With GGA-PBEsol, we obtain for ZrCoAl5 in P4/mmm a calculated electronic band gap of 0.00 eV.
With HSE, we obtain for Hg2SO4 in C2/c a calculated electronic band gap of 3.56 eV.